{"compound": "CdI2-type silicon disulfide", "method": "a model fitted to full electron-phonon transport (PBEsol, on bands fitted to HSE06's, with spin-orbit coupling)", "peak thermoelectric power factor for hole doping [μW/(cm K²)]": 24}
{"compound": "zinc blende gallium phosphide", "space_group": "No. 216", "method": "a model fitted to full electron-phonon transport (PBEsol, on bands fitted to HSE06's, with spin-orbit coupling)", "peak thermoelectric power factor for hole doping [μW/(cm K²)]": 25}
{"compound": "AgCd2AlSe4", "space_group": "I-42m", "method": "a model fitted to full electron-phonon transport (PBEsol, on bands fitted to HSE06's, with spin-orbit coupling)", "peak thermoelectric power factor for hole doping [μW/(cm K²)]": 7}
{"compound": "AgCd2InS4", "space_group": "I-42m", "method": "a model fitted to full electron-phonon transport (PBEsol, on bands fitted to HSE06's, with spin-orbit coupling)", "peak thermoelectric power factor for hole doping [μW/(cm K²)]": 7}
{"compound": "InSbS₃", "space_group": "No. 62", "method": "a model fitted to full electron-phonon transport (PBEsol, on bands fitted to HSE06's, with spin-orbit coupling)", "peak thermoelectric power factor for hole doping [μW/(cm K²)]": 8.6}